First-principles data

When interstitial Ag in monoclinic HfO2 (space group P21/c) (net spin 0 μB at charge +1 and 1 μB at charge 0) is calculated with HISS (remark: one charge is never the lowest (negative U); the host also self-traps holes; such values missed their lab check), the vertical emission energy if radiative (hole capture at charge 0) is 4.60 eV.